Task: estimate the r²SCAN result for AuCdCsS2 (Cmme).
Answer: net magnetic moment 0.00 μB/atom

Task: estimate the r²SCAN+rVV10 result for MgSiSb2 (I-42d).
Answer: net magnetic moment 0.00 μB/atom